Calculated properties

compound  space group  method  incompressibility [GPa]
Au2 Ca1 O16 S4  C2/m, No. 12  r2SCAN meta-GGA  29
Co1 Fe1 Hf1 Si2  I-4m2, No. 119  r2SCAN meta-GGA  206